Relaxed structures from a DFT study of these cases:
- HfCl4 adsorbed on a full inhibitor layer of (dimethylamino)dimethyl(octyl)silane (bound by SiMe2(nOct)(NMe2) + H* → SiC10H23* + C2H7N; 2.8 per nm²) on amorphous SiO2 with 4.1 OH per nm²
- the reaction O-H* + HfCl4 → O-HfCl3* + HCl at a full inhibitor layer of (dimethylamino)dimethyl(octyl)silane (bound by SiMe2(nOct)(NMe2) + H* → SiC10H23* + C2H7N; 2.8 per nm²) on amorphous SiO2 with 4.1 OH per nm²
- the reaction O-[C10H23Si]* + HfCl4 → O-HfCl3* + [C10H23Si]Cl at a full inhibitor layer of (dimethylamino)dimethyl(octyl)silane (bound by SiMe2(nOct)(NMe2) + H* → SiC10H23* + C2H7N; 2.8 per nm²) on amorphous SiO2 with 4.1 OH per nm²
- HfCl4 adsorbed on a full inhibitor layer of (dimethylamino)dimethyl(octyl)silane (bound by SiMe2(nOct)(NMe2) + H* → SiC10H23* + C2H7N; 2.8 per nm²), less one molecule per cell, on amorphous SiO2 with 4.1 OH per nm²
- the reaction O-H* + HfCl4 → O-HfCl3* + HCl at a full inhibitor layer of (dimethylamino)dimethyl(octyl)silane (bound by SiMe2(nOct)(NMe2) + H* → SiC10H23* + C2H7N; 2.8 per nm²), less one molecule per cell, on amorphous SiO2 with 4.1 OH per nm²
- the reaction O-[C10H23Si]* + HfCl4 → O-HfCl3* + [C10H23Si]Cl at a full inhibitor layer of (dimethylamino)dimethyl(octyl)silane (bound by SiMe2(nOct)(NMe2) + H* → SiC10H23* + C2H7N; 2.8 per nm²), less one molecule per cell, on amorphous SiO2 with 4.1 OH per nm²

They can include metastable forms and reference structures, such as a clean host or a free molecule. Learned potentials proposed many of the starting structures, and made any amorphous part.

A slab (C30H78O60Si32), relaxed in r2SCAN+rVV10 with the first 34 atoms held:
200
Lattice="12.0481 0 0 -0.1842 12.0409 0 0 0 32.5" pbc="T T F"
H 6.495 8.504 6
H 1.397 2.37 6.221
H 5.891 4.253 6.189
H 11.44 11.547 6.236
O 0.269 11.591 6.618
O 0.771 2.226 6.933
O 8.161 3.645 7.092
H 10.633 4.226 7.212
Si 6.606 3.958 7.436
Si 6.571 8.685 7.449
Si 0.771 0.764 7.654
O 7.192 10.182 7.744
H 2.94 4.14 7.884
Si 9.444 3.98 8.027
O 5.941 2.668 8.148
O 7.549 7.546 8.092
O 5.076 8.57 8.086
O 2.237 0.405 8.21
O 6.488 5.182 8.481
O 9.145 0.083 8.704
O 11.695 0.874 8.784
O 9.067 5.368 8.81
O 3.884 10.753 8.875
O 9.703 2.679 8.951
Si 7.654 6.183 8.968
Si 7.948 10.878 9.001
Si 3.326 0.06 9.347
Si 10.2 1.178 9.301
Si 4.285 9.267 9.312
O 8.806 9.659 9.647
O 2.968 8.441 9.835
O 6.863 11.426 10.101
O 5.329 9.28 10.562
O 2.308 11.819 10.685
Si 3.008 4.296 9.329
O 3.018 5.891 9.465
O 4.471 1.162 9.659
Si 5.359 2.515 9.662
O 4.372 3.741 9.989
O 1.791 3.6 10.145
O 7.323 6.45 10.525
Si 2.853 7.023 10.572
O 6.533 2.631 10.779
O 10.348 1.099 10.903
Si 9.181 9.478 11.221
O 1.399 6.801 11.263
O 10.664 10.018 11.483
O 11.727 3.276 11.563
O 4.127 7.036 11.589
Si 1.293 3.315 11.663
Si 7.093 11.506 11.707
O 9.039 3.177 11.758
O 9.007 7.968 11.751
Si 10.446 2.362 11.929
Si 4.979 8.396 11.917
O 7.955 0.876 12.031
Si 7.6 2.45 11.986
Si 7.677 7.063 11.971
Si 2 0.297 12.131
O 8.15 10.358 12.108
O 1.969 1.932 12.212
O 0.305 11.844 12.336
O 6.415 7.948 12.511
O 1.692 4.588 12.627
Si 1.158 6.129 12.721
O 5.849 11.362 12.731
Si 11.41 10.627 12.778
O 4.009 9.27 12.865
O 7.987 5.925 13.06
O 11.696 6.158 13.323
O 0.272 9.394 13.305
O 2.726 11.611 13.263
O 10.734 1.816 13.414
O 7.056 2.809 13.468
O 1.931 7.179 13.712
O 10.337 11.241 13.848
Si 3.379 10.289 13.954
Si 1.152 8.492 14.32
H 7.931 10.349 14.379
Si 5.932 11.36 14.389
Si 10.24 0.704 14.475
O 9.35 4.199 14.497
Si 8.6 5.641 14.528
O 8.681 1.005 14.754
Si 7.342 1.933 14.835
O 6.164 0.825 14.939
Si 11.298 6.526 14.881
H 4.735 6.834 14.917
O 9.704 6.786 14.915
O 2.304 9.474 14.872
O 7.125 10.395 14.906
O 4.545 10.755 14.948
H 2.237 3.809 14.987
H 5.834 8.223 15.018
H 10.077 4.084 15.122
O 0.066 7.864 15.353
H 1.04 2.662 15.59
O 7.438 5.607 15.642
C 5.284 7.485 15.603
O 11.059 0.845 15.841
C 1.759 3.429 15.892
O 11.683 5.308 15.862
H 7.346 3.802 16.046
H 10.693 9.718 16.118
H 1.288 11.116 16.141
O 7.272 2.842 16.154
H 2.639 6.511 16.224
H 4.559 8.028 16.213
H 2.537 2.95 16.494
H 1.601 0.752 16.57
Si 6.466 6.522 16.656
Si 0.918 4.803 16.816
C 10.41 10.294 16.998
H 9.328 10.464 16.958
C 1.109 11.818 16.962
C 2.085 6.22 17.118
H 8.363 8.046 17.101
Si 11.301 11.926 17.137
H 4.91 4.655 17.188
H 1.55 7.094 17.493
H 6.569 9.571 17.54
C 5.6 5.289 17.749
C 7.532 7.648 17.694
H 3.051 11.428 17.792
H 2.817 5.926 17.875
H 10.612 9.671 17.874
H 1.618 9.333 18.014
C 2.01 11.446 18.138
H 11.301 3.768 18.323
H 6.315 4.634 18.254
C 6.733 8.808 18.309
C 0.22 4.263 18.46
H 5.027 5.813 18.519
H 7.988 7.043 18.489
H 5.731 8.472 18.61
H 9.792 0.715 18.699
C 10.885 0.721 18.683
H 11.212 1.756 18.747
H 1.282 2.399 18.69
C 1.701 10.105 18.79
H 2.149 0.188 18.903
H 0.012 5.165 19.051
C 1.186 3.351 19.224
H 2.196 3.782 19.226
H 3.735 9.647 19.244
H 8.454 9.639 19.296
H 0.725 10.142 19.293
H 6.935 11.524 19.284
C 7.403 9.437 19.528
H 11.235 0.201 19.579
H 2.393 7.606 19.795
C 2.784 9.715 19.786
H 5.623 10.568 19.937
C 6.707 10.715 19.99
H 7.408 8.704 20.346
C 2.548 8.407 20.526
H 2.914 10.526 20.516
H 11.787 2.739 20.704
C 0.783 3.072 20.669
H 2.628 5.551 20.714
H 1.547 1.07 20.79
H 9.105 0.062 20.883
H 4.377 5.384 20.872
H 4.626 7.956 20.856
H 1.622 8.473 21.113
H 2.723 2.311 21.167
H 0.824 4.005 21.243
C 1.676 2.024 21.317
C 3.449 5.52 21.434
C 7.065 11.151 21.409
C 3.709 8.057 21.452
H 9.097 10.455 21.453
H 6.69 0.02 21.647
C 8.555 11.39 21.63
H 3.305 4.633 22.054
H 3.883 8.902 22.128
H 6.719 10.385 22.115
H 4.038 0.843 22.293
C 3.501 6.788 22.276
H 9.096 1.98 22.538
C 1.402 1.807 22.799
H 0.331 1.619 22.939
H 2.575 6.885 22.854
H 1.741 11.76 22.901
H 4.31 6.7 23.008
C 8.899 11.91 23.025
H 7.555 1.418 23.182
H 9.982 11.845 23.175
C 3.713 0.832 23.338
C 8.637 1.307 23.267
H 1.624 2.732 23.347
C 2.199 0.655 23.407
H 4.046 10.795 23.671
H 3.978 1.813 23.751
H 8.448 11.251 23.776
H 5.36 11.915 24.025
C 4.278 11.779 24.086
H 8.924 1.649 24.263
H 1.906 0.529 24.456
H 4 11.765 25.143

A slab (C30Cl4H78HfO60Si32), relaxed in r2SCAN+rVV10 with the first 34 atoms held:
205
Lattice="12.0481 0 0 -0.1842 12.0409 0 0 0 32.5" pbc="T T F"
H 6.495 8.504 6
H 1.397 2.37 6.221
H 5.891 4.253 6.189
H 11.44 11.547 6.236
O 0.269 11.591 6.618
O 0.771 2.226 6.933
O 8.161 3.645 7.092
H 10.633 4.226 7.212
Si 6.606 3.958 7.436
Si 6.571 8.685 7.449
Si 0.771 0.764 7.654
O 7.192 10.182 7.744
H 2.94 4.14 7.884
Si 9.444 3.98 8.027
O 5.941 2.668 8.148
O 7.549 7.546 8.092
O 5.076 8.57 8.086
O 2.237 0.405 8.21
O 6.488 5.182 8.481
O 9.145 0.083 8.704
O 11.695 0.874 8.784
O 9.067 5.368 8.81
O 3.884 10.753 8.875
O 9.703 2.679 8.951
Si 7.654 6.183 8.968
Si 7.948 10.878 9.001
Si 3.326 0.06 9.347
Si 10.2 1.178 9.301
Si 4.285 9.267 9.312
O 8.806 9.659 9.647
O 2.968 8.441 9.835
O 6.863 11.426 10.101
O 5.329 9.28 10.562
O 2.308 11.819 10.685
Si 3.016 4.299 9.327
O 3.069 5.896 9.432
O 4.474 1.156 9.657
Si 5.356 2.509 9.656
O 4.373 3.731 9.995
O 1.793 3.63 10.157
O 7.345 6.429 10.545
Si 2.869 7.012 10.55
O 6.541 2.612 10.763
O 10.351 1.097 10.907
O 1.411 6.757 11.21
Si 9.19 9.461 11.215
O 10.677 10.002 11.458
O 11.739 3.271 11.587
O 4.133 7.03 11.58
O 9.044 3.154 11.725
Si 1.306 3.332 11.678
Si 7.096 11.486 11.7
O 9.007 7.959 11.761
Si 10.459 2.356 11.944
Si 4.969 8.398 11.913
Si 7.609 2.444 11.96
Si 7.669 7.062 12
Si 2 0.301 12.132
O 7.925 0.863 12.08
O 8.157 10.346 12.099
O 1.976 1.935 12.208
O 0.31 11.835 12.354
O 6.408 7.972 12.503
O 1.721 4.596 12.644
Si 1.189 6.147 12.698
O 5.833 11.302 12.693
O 3.983 9.27 12.848
Si 11.381 10.631 12.769
O 7.929 5.995 13.174
O 11.738 6.184 13.299
O 2.747 11.634 13.261
O 10.73 1.807 13.435
O 7.054 2.843 13.439
O 0.201 9.407 13.367
O 1.958 7.256 13.625
O 10.241 11.257 13.758
Si 3.365 10.292 13.943
O 9.495 4.228 14.228
Si 1.149 8.504 14.321
H 7.914 10.264 14.274
Si 5.929 11.308 14.339
Si 10.224 0.683 14.481
Si 8.703 5.612 14.549
Si 7.293 1.914 14.749
O 6.14 0.794 14.85
O 8.685 1.104 14.817
Si 11.384 6.473 14.888
O 9.799 6.766 14.931
O 2.282 9.514 14.87
O 7.17 10.421 14.868
O 4.56 10.711 14.937
H 1.591 2.922 14.984
H 10.034 3.895 14.959
H 5.975 8.248 15.029
H 4.3 7.684 15.213
H 2.949 5.458 15.296
H 5.641 6.533 15.254
O 0.159 7.803 15.389
C 5.328 7.536 15.543
O 11.061 0.646 15.838
O 11.826 5.229 15.789
O 7.76 5.446 15.848
H 10.648 9.662 15.772
O 6.967 2.836 16.086
C 1.383 2.891 16.058
H 0.546 2.215 16.216
C 2.585 5.61 16.313
H 2.266 2.466 16.545
H 2.431 6.679 16.464
H 9.177 10.177 16.596
H 1.395 11.751 16.572
Si 1.059 4.613 16.67
C 10.258 10.061 16.707
H 6.509 2.302 16.763
H 3.377 5.287 16.992
Cl 9.817 3.195 17.137
Si 11.058 11.675 17.163
Si 5.491 7.796 17.369
H 7.891 8.115 17.42
Hf 7.844 4.425 17.523
H 10.432 9.303 17.473
H 7.042 9.636 17.473
C 0.846 11.483 17.484
H 1.051 10.415 17.644
H 3.772 9.459 17.662
C 7.055 8.629 17.911
H 3.638 0.258 18.031
H 3.111 7.886 18.105
Cl 5.624 5.798 18.224
C 3.994 8.52 18.179
H 9.336 0.548 18.473
H 1.417 1.308 18.526
C 0.651 4.696 18.487
C 10.403 0.387 18.645
C 1.581 0.235 18.675
H 11.76 4.17 18.662
H 2.52 3.581 18.783
H 0.446 5.741 18.755
H 10.842 1.346 18.922
Cl 6.698 2.815 18.944
C 2.874 12.002 18.917
H 3.006 10.92 19.008
Cl 8.966 5.744 19.11
H 9.381 8.402 19.135
H 4.171 8.744 19.233
C 1.78 4.133 19.38
C 7.3 8.696 19.426
H 8.941 10.077 19.369
H 2.871 5.982 19.483
H 10.326 11.76 19.503
H 5.659 0.164 19.57
H 0.838 12.012 19.581
C 8.748 9.065 19.733
H 11.305 9.721 19.724
H 7.084 7.724 19.883
H 6.616 9.418 19.888
H 3.69 1.709 20.018
H 1.022 8.05 20.039
H 1.372 3.394 20.078
C 3.645 0.623 20.156
H 4.381 4.137 20.23
C 2.522 5.202 20.171
H 1.632 9.687 20.16
C 5.039 0.093 20.474
C 1.008 8.947 20.671
C 11.625 9.476 20.742
H 4.788 11.064 20.713
H 7.7 0.429 20.824
C 3.715 4.649 20.936
H 1.824 5.696 20.858
H 10.755 7.518 20.879
H 2.982 0.448 21.014
H 4.684 6.567 21.015
C 9.164 8.92 21.199
H 6.45 4.866 21.312
H 11.607 10.419 21.305
H 5.727 1.903 21.398
C 10.627 8.5 21.356
C 5.743 0.827 21.605
H 3.379 3.878 21.641
C 4.513 5.711 21.682
H 8.539 8.159 21.674
H 8.98 9.854 21.744
C 7.187 0.379 21.792
H 2.671 8.324 21.919
C 1.627 8.624 22.025
H 7.02 11.366 22.095
C 5.86 5.201 22.176
H 8.623 5.545 22.381
H 6.703 7.164 22.351
H 10.851 8.358 22.417
H 5.189 0.689 22.542
H 7.971 2.272 22.484
H 3.925 6.096 22.524
H 1.102 7.807 22.524
H 1.593 9.493 22.686
C 7.942 1.228 22.806
H 5.713 4.313 22.803
H 8.972 0.888 22.931
C 6.654 6.246 22.948
C 8.063 5.78 23.29
H 7.459 1.197 23.786
H 8.62 6.542 23.839
H 8.037 4.877 23.904
H 6.114 6.511 23.864

A slab (C20Cl3H55HfO60Si31), relaxed in r2SCAN+rVV10 with the first 34 atoms held:
170
Lattice="12.0481 0 0 -0.1842 12.0409 0 0 0 32.5" pbc="T T F"
H 6.495 8.504 6
H 1.397 2.37 6.221
H 5.891 4.253 6.189
H 11.44 11.547 6.236
O 0.269 11.591 6.618
O 0.771 2.226 6.933
O 8.161 3.645 7.092
H 10.633 4.226 7.212
Si 6.606 3.958 7.436
Si 6.571 8.685 7.449
Si 0.771 0.764 7.654
O 7.192 10.182 7.744
H 2.94 4.14 7.884
Si 9.444 3.98 8.027
O 5.941 2.668 8.148
O 7.549 7.546 8.092
O 5.076 8.57 8.086
O 2.237 0.405 8.21
O 6.488 5.182 8.481
O 9.145 0.083 8.704
O 11.695 0.874 8.784
O 9.067 5.368 8.81
O 3.884 10.753 8.875
O 9.703 2.679 8.951
Si 7.654 6.183 8.968
Si 7.948 10.878 9.001
Si 3.326 0.06 9.347
Si 10.2 1.178 9.301
Si 4.285 9.267 9.312
O 8.806 9.659 9.647
O 2.968 8.441 9.835
O 6.863 11.426 10.101
O 5.329 9.28 10.562
O 2.308 11.819 10.685
Si 3.02 4.301 9.328
O 3.043 5.896 9.455
O 4.473 1.16 9.66
Si 5.36 2.512 9.66
O 4.382 3.741 9.993
O 1.804 3.613 10.152
O 7.315 6.457 10.518
Si 2.854 7.021 10.567
O 6.542 2.62 10.776
O 10.339 1.094 10.905
O 1.395 6.781 11.238
Si 9.175 9.472 11.22
O 11.734 3.273 11.545
O 10.655 10.023 11.473
O 4.121 7.039 11.592
Si 1.301 3.323 11.667
Si 7.086 11.503 11.706
O 9.05 3.173 11.758
O 9.001 7.965 11.755
Si 10.462 2.36 11.925
Si 4.979 8.393 11.924
Si 7.612 2.452 11.975
Si 7.674 7.05 11.971
Si 1.994 0.299 12.13
O 7.944 0.873 12.07
O 8.136 10.348 12.107
O 1.972 1.935 12.212
O 0.294 11.855 12.325
O 6.411 7.929 12.523
O 1.682 4.593 12.638
Si 1.139 6.136 12.707
O 5.83 11.359 12.713
Si 11.393 10.642 12.768
O 4.018 9.264 12.885
O 8.012 5.878 13.014
O 11.672 6.158 13.295
O 0.238 9.415 13.32
O 2.715 11.605 13.258
O 10.755 1.834 13.416
O 7.073 2.839 13.463
O 1.897 7.213 13.676
O 10.3 11.266 13.811
Si 3.361 10.285 13.961
Si 1.117 8.503 14.326
H 7.842 10.196 14.255
Si 5.924 11.345 14.368
Si 10.281 0.716 14.481
Si 8.56 5.593 14.509
O 9.259 4.117 14.595
O 8.743 1.102 14.831
Si 7.369 1.935 14.786
O 6.198 0.826 14.908
Si 11.286 6.494 14.868
O 9.684 6.704 14.916
O 2.277 9.483 14.872
O 7.144 10.427 14.877
O 4.532 10.779 14.944
H 2.053 3.415 15.023
H 10.087 4.077 15.095
O 0.028 7.85 15.343
O 7.319 5.64 15.537
O 11.146 0.784 15.82
H 0.77 2.481 15.808
O 11.704 5.256 15.803
H 2.677 6.237 15.799
C 1.58 3.193 15.984
O 7.123 2.842 16.159
H 10.313 9.718 16.167
H 1.328 11.572 16.325
H 2.331 2.704 16.608
H 6.445 2.375 16.683
Si 0.942 4.75 16.774
C 2.253 6.072 16.792
H 8.955 10.653 16.8
C 9.995 10.37 16.983
Hf 6.783 4.921 17.234
H 1.874 7.024 17.17
Si 11.109 11.849 17.179
C 0.866 11.367 17.299
H 3.735 0.167 17.416
H 3.073 5.762 17.442
H 0.959 10.284 17.445
Cl 4.815 3.636 17.692
H 10.016 9.773 17.899
Cl 6.015 6.882 18.225
H 1.652 1.144 18.3
H 11.484 3.679 18.321
C 1.824 0.065 18.392
H 9.818 1.359 18.381
H 3.35 10.788 18.423
C 3.142 11.864 18.375
H 5.892 0.817 18.505
C 0.224 4.427 18.464
C 10.748 0.841 18.623
Cl 8.634 4.433 18.552
H 11.755 5.322 18.829
H 11.489 1.594 18.895
H 1.982 3.281 19.035
H 2.306 5.818 19.445
H 1.24 11.831 19.376
H 10.563 0.225 19.506
C 4.02 0.547 19.52
C 5.537 0.465 19.485
H 3.724 1.603 19.504
H 8.022 1.608 19.517
C 1.247 3.944 19.508
H 5.674 11.459 19.559
C 1.998 5.083 20.195
H 0.75 3.332 20.27
H 3.845 4.012 20.265
H 3.658 0.149 20.476
C 7.716 1.263 20.51
H 5.852 2.329 20.504
H 8.066 0.227 20.591
C 6.197 1.289 20.58
H 4.178 6.531 20.663
C 3.241 4.621 20.946
H 1.317 5.614 20.871
H 5.991 4.884 20.966
H 9.471 2.109 21.477
H 8.059 3.166 21.48
C 4.101 5.774 21.453
H 5.863 0.93 21.561
C 8.382 2.126 21.569
H 6.366 7.294 21.581
H 8.299 5.721 21.696
H 2.962 3.962 21.777
C 5.51 5.345 21.841
H 3.614 6.266 22.303
C 6.378 6.496 22.332
H 8.124 1.785 22.575
H 5.468 4.561 22.609
C 7.816 6.079 22.609
H 8.41 6.908 22.995
H 5.932 6.921 23.239
H 7.856 5.269 23.341

A molecule (C10ClH23Si), relaxed in r2SCAN+rVV10:
35
C10ClH23Si
Si -2.101 1.179 -1.854
C -2.848 2.881 -1.86
H -3.915 2.841 -2.084
H -2.371 3.517 -2.607
H -2.725 3.357 -0.883
C -2.951 0.065 -0.629
H -2.793 0.425 0.391
H -4.026 0.031 -0.813
H -2.568 -0.956 -0.689
C -0.175 -2.056 2.77
C 1.349 -2.06 2.753
C 1.946 -1.482 1.471
C 1.655 0.002 1.271
C 2.333 0.606 0.042
C 1.941 -0.045 -1.286
C 0.434 -0.118 -1.539
C -0.262 1.245 -1.546
H -0.579 -1.042 2.75
H -0.563 -2.544 3.665
H -0.574 -2.589 1.902
H 1.728 -1.497 3.613
H 1.706 -3.086 2.878
H 3.032 -1.629 1.478
H 1.566 -2.054 0.617
H 0.574 0.16 1.205
H 1.984 0.549 2.162
H 3.419 0.532 0.159
H 2.109 1.677 0.003
H 2.412 0.513 -2.103
H 2.353 -1.058 -1.335
H -0.029 -0.761 -0.783
H 0.262 -0.614 -2.499
H -0.124 1.751 -0.581
H 0.198 1.9 -2.296
Cl -2.398 0.359 -3.746
